Relaxed structures from a DFT study of Ag3Sn (Pmmn); D0a structure, axes b < c < a, in tension along [100]

They can include metastable forms, forms that only their symmetry keeps from distorting, and reference structures, such as a clean host or a free molecule. Many lattices were held, and may come from another functional.

The crystal (Ag3Sn), relaxed in r2SCAN with its tensile strain held at 1% and its other strains free:
{"group": "Pmmn", "origin": 2, "cell": {"a": 4.797, "b": 6.101, "c": 5.171}, "sites": [["Ag", "2b", 0.25, 0.75, 0.6743], ["Ag", "4e", 0.25, 0.5006, 0.1639], ["Sn", "2a", 0.25, 0.25, 0.67]]}

The crystal (Ag3Sn), relaxed in r2SCAN with its tensile strain held at 2.5% and its other strains free:
{"group": "Pmmn", "origin": 2, "cell": {"a": 4.778, "b": 6.192, "c": 5.136}, "sites": [["Ag", "2b", 0.25, 0.75, 0.6744], ["Ag", "4e", 0.25, 0.5005, 0.1659], ["Sn", "2a", 0.25, 0.25, 0.6733]]}

The crystal (Ag3Sn), relaxed in r2SCAN with its tensile strain held at 5% and its other strains free:
{"group": "Pmmn", "origin": 2, "cell": {"a": 4.749, "b": 6.343, "c": 5.072}, "sites": [["Ag", "2b", 0.25, 0.75, 0.6752], ["Ag", "4e", 0.25, 0.5004, 0.1689], ["Sn", "2a", 0.25, 0.25, 0.678]]}

The crystal (Ag3Sn), relaxed in r2SCAN with its tensile strain held at 7.5% and its other strains free:
{"group": "Pmmn", "origin": 2, "cell": {"a": 4.73, "b": 6.494, "c": 4.995}, "sites": [["Ag", "2b", 0.25, 0.75, 0.6767], ["Ag", "4e", 0.25, 0.5003, 0.173], ["Sn", "2a", 0.25, 0.25, 0.6837]]}

The crystal (Ag3Sn), relaxed in r2SCAN with its tensile strain held at 10% and its other strains free:
{"group": "Pmmn", "origin": 2, "cell": {"a": 4.7, "b": 6.645, "c": 4.929}, "sites": [["Ag", "2b", 0.25, 0.75, 0.6792], ["Ag", "4e", 0.25, 0, 0.1778], ["Sn", "2a", 0.25, 0.25, 0.6896]]}

The crystal (Ag3Sn), relaxed in r2SCAN with its tensile strain held at 8.75% and its other strains free:
{"group": "Pmmn", "origin": 2, "cell": {"a": 4.714, "b": 6.569, "c": 4.965}, "sites": [["Ag", "2b", 0.25, 0.75, 0.6781], ["Ag", "4e", 0.25, 0.5, 0.1753], ["Sn", "2a", 0.25, 0.25, 0.6862]]}

The crystal (Ag3Sn), relaxed in r2SCAN with its tensile strain held at 12.5% and its other strains free:
{"group": "Pmmn", "origin": 2, "cell": {"a": 4.685, "b": 6.796, "c": 4.829}, "sites": [["Ag", "2b", 0.25, 0.75, 0.687], ["Ag", "4e", 0.25, 0.0001, 0.188], ["Sn", "2a", 0.25, 0.25, 0.7009]]}

The crystal (Ag3Sn), relaxed in r2SCAN with its tensile strain held at 9.27% and its other strains free:
{"group": "Pmmn", "origin": 2, "cell": {"a": 4.707, "b": 6.601, "c": 4.952}, "sites": [["Ag", "2b", 0.25, 0.75, 0.6785], ["Ag", "4e", 0.25, 0.5002, 0.1759], ["Sn", "2a", 0.25, 0.25, 0.6873]]}

The crystal (Ag3Sn), relaxed in PBEsol with its tensile strain held at 1% and its other strains free:
{"group": "Pmmn", "origin": 2, "cell": {"a": 4.747, "b": 6.009, "c": 5.113}, "sites": [["Ag", "2b", 0.25, 0.75, 0.6744], ["Ag", "4e", 0.25, 0.5009, 0.164], ["Sn", "2a", 0.25, 0.25, 0.6686]]}

The crystal (Ag3Sn), relaxed in PBEsol with its tensile strain held at 2.5% and its other strains free:
{"group": "Pmmn", "origin": 2, "cell": {"a": 4.727, "b": 6.098, "c": 5.08}, "sites": [["Ag", "2b", 0.25, 0.75, 0.675], ["Ag", "4e", 0.25, 0.5009, 0.1658], ["Sn", "2a", 0.25, 0.25, 0.6713]]}

The crystal (Ag3Sn), relaxed in PBEsol with its tensile strain held at 5% and its other strains free:
{"group": "Pmmn", "origin": 2, "cell": {"a": 4.696, "b": 6.247, "c": 5.02}, "sites": [["Ag", "2b", 0.25, 0.75, 0.6764], ["Ag", "4e", 0.25, 0.5009, 0.1691], ["Sn", "2a", 0.25, 0.25, 0.676]]}

The crystal (Ag3Sn), relaxed in PBEsol with its tensile strain held at 7.5% and its other strains free:
{"group": "Pmmn", "origin": 2, "cell": {"a": 4.674, "b": 6.396, "c": 4.945}, "sites": [["Ag", "2b", 0.25, 0.75, 0.6789], ["Ag", "4e", 0.25, 0.5008, 0.1735], ["Sn", "2a", 0.25, 0.25, 0.6815]]}

The crystal (Ag3Sn), relaxed in PBEsol with its tensile strain held at 8.75% and its other strains free:
{"group": "Pmmn", "origin": 2, "cell": {"a": 4.661, "b": 6.47, "c": 4.911}, "sites": [["Ag", "2b", 0.25, 0.75, 0.6804], ["Ag", "4e", 0.25, 0.5006, 0.1759], ["Sn", "2a", 0.25, 0.25, 0.6841]]}

The crystal (Ag3Sn), relaxed in PBEsol with its tensile strain held at 9.38% and its other strains free:
{"group": "Pmmn", "origin": 2, "cell": {"a": 4.653, "b": 6.508, "c": 4.896}, "sites": [["Ag", "2b", 0.25, 0.75, 0.6812], ["Ag", "4e", 0.25, 0.5005, 0.177], ["Sn", "2a", 0.25, 0.25, 0.6854]]}

The crystal (Ag3Sn), relaxed in PBEsol with its tensile strain held at 12.5% and its other strains free:
{"group": "Pmmn", "origin": 2, "cell": {"a": 4.63, "b": 6.693, "c": 4.785}, "sites": [["Ag", "2b", 0.25, 0.75, 0.6882], ["Ag", "4e", 0.25, 0.5002, 0.1868], ["Sn", "2a", 0.25, 0.25, 0.6966]]}

The crystal (Ag3Sn), relaxed in PBEsol with its tensile strain held at 11.25% and its other strains free:
{"group": "Pmmn", "origin": 2, "cell": {"a": 4.637, "b": 6.619, "c": 4.834}, "sites": [["Ag", "2b", 0.25, 0.75, 0.6847], ["Ag", "4e", 0.25, 0.5, 0.182], ["Sn", "2a", 0.25, 0.25, 0.6912]]}

The crystal (Ag3Sn), relaxed in PBEsol with its tensile strain held at 10.63% and its other strains free:
{"group": "Pmmn", "origin": 2, "cell": {"a": 4.64, "b": 6.582, "c": 4.859}, "sites": [["Ag", "2b", 0.25, 0.75, 0.6831], ["Ag", "4e", 0.25, 0.5004, 0.1799], ["Sn", "2a", 0.25, 0.25, 0.6887]]}

The crystal (Ag3Sn), relaxed in PBEsol with its tensile strain held at 10% and its other strains free:
{"group": "Pmmn", "origin": 2, "cell": {"a": 4.645, "b": 6.544, "c": 4.88}, "sites": [["Ag", "2b", 0.25, 0.75, 0.6818], ["Ag", "4e", 0.25, 0.5003, 0.1781], ["Sn", "2a", 0.25, 0.25, 0.6867]]}

The crystal (Ag3Sn), relaxed in RPBE with its tensile strain held at 1% and its other strains free:
{"group": "Pmmn", "origin": 2, "cell": {"a": 4.919, "b": 6.242, "c": 5.295}, "sites": [["Ag", "2b", 0.25, 0.75, 0.6748], ["Ag", "4e", 0.25, 0.5007, 0.1643], ["Sn", "2a", 0.25, 0.25, 0.6688]]}

The crystal (Ag3Sn), relaxed in RPBE with its tensile strain held at 2.5% and its other strains free:
{"group": "Pmmn", "origin": 2, "cell": {"a": 4.899, "b": 6.335, "c": 5.262}, "sites": [["Ag", "2b", 0.25, 0.75, 0.675], ["Ag", "4e", 0.25, 0.5005, 0.1662], ["Sn", "2a", 0.25, 0.25, 0.6718]]}

The crystal (Ag3Sn), relaxed in RPBE with its tensile strain held at 5% and its other strains free:
{"group": "Pmmn", "origin": 2, "cell": {"a": 4.871, "b": 6.489, "c": 5.199}, "sites": [["Ag", "2b", 0.25, 0.75, 0.6758], ["Ag", "4e", 0.25, 0.5003, 0.1694], ["Sn", "2a", 0.25, 0.25, 0.6766]]}

The crystal (Ag3Sn), relaxed in RPBE with its tensile strain held at 7.5% and its other strains free:
{"group": "Pmmn", "origin": 2, "cell": {"a": 4.853, "b": 6.644, "c": 5.119}, "sites": [["Ag", "2b", 0.25, 0.75, 0.6772], ["Ag", "4e", 0.25, 0.5001, 0.1735], ["Sn", "2a", 0.25, 0.25, 0.6826]]}

The crystal (Ag3Sn), relaxed in RPBE with its tensile strain held at 8.75% and its other strains free:
{"group": "Pmmn", "origin": 2, "cell": {"a": 4.838, "b": 6.721, "c": 5.086}, "sites": [["Ag", "2b", 0.25, 0.75, 0.6787], ["Ag", "4e", 0.25, 0.0001, 0.1758], ["Sn", "2a", 0.25, 0.25, 0.6853]]}

The crystal (Ag3Sn), relaxed in RPBE with its tensile strain held at 8.12% and its other strains free:
{"group": "Pmmn", "origin": 2, "cell": {"a": 4.846, "b": 6.682, "c": 5.103}, "sites": [["Ag", "2b", 0.25, 0.75, 0.6779], ["Ag", "4e", 0.25, 0.5, 0.1746], ["Sn", "2a", 0.25, 0.25, 0.6839]]}

The crystal (Ag3Sn), relaxed in RPBE with its tensile strain held at 12.5% and its other strains free:
{"group": "Pmmn", "origin": 2, "cell": {"a": 4.812, "b": 6.953, "c": 4.945}, "sites": [["Ag", "2b", 0.25, 0.75, 0.6876], ["Ag", "4e", 0.25, 0.0003, 0.1886], ["Sn", "2a", 0.25, 0.25, 0.7006]]}

The crystal (Ag3Sn), relaxed in RPBE with its tensile strain held at 11.25% and its other strains free:
{"group": "Pmmn", "origin": 2, "cell": {"a": 4.818, "b": 6.876, "c": 5.002}, "sites": [["Ag", "2b", 0.25, 0.75, 0.6828], ["Ag", "4e", 0.25, 0.0003, 0.1826], ["Sn", "2a", 0.25, 0.25, 0.694]]}

The crystal (Ag3Sn), relaxed in RPBE with its tensile strain held at 10.63% and its other strains free:
{"group": "Pmmn", "origin": 2, "cell": {"a": 4.82, "b": 6.837, "c": 5.029}, "sites": [["Ag", "2b", 0.25, 0.75, 0.6814], ["Ag", "4e", 0.25, 0.0003, 0.1803], ["Sn", "2a", 0.25, 0.25, 0.6908]]}

The crystal (Ag3Sn), relaxed in RPBE with its tensile strain held at 10.32% and its other strains free:
{"group": "Pmmn", "origin": 2, "cell": {"a": 4.821, "b": 6.818, "c": 5.04}, "sites": [["Ag", "2b", 0.25, 0.75, 0.6807], ["Ag", "4e", 0.25, 0.0003, 0.1792], ["Sn", "2a", 0.25, 0.25, 0.6896]]}

The crystal (Ag3Sn), relaxed in RPBE with its tensile strain held at 10% and its other strains free:
{"group": "Pmmn", "origin": 2, "cell": {"a": 4.824, "b": 6.798, "c": 5.05}, "sites": [["Ag", "2b", 0.25, 0.75, 0.6805], ["Ag", "4e", 0.25, 0.0001, 0.1787], ["Sn", "2a", 0.25, 0.25, 0.6886]]}

The crystal (Ag3Sn), relaxed in RPBE with its tensile strain held at 9.38% and its other strains free:
{"group": "Pmmn", "origin": 2, "cell": {"a": 4.831, "b": 6.76, "c": 5.069}, "sites": [["Ag", "2b", 0.25, 0.75, 0.6794], ["Ag", "4e", 0.25, 0.5001, 0.177], ["Sn", "2a", 0.25, 0.25, 0.6868]]}
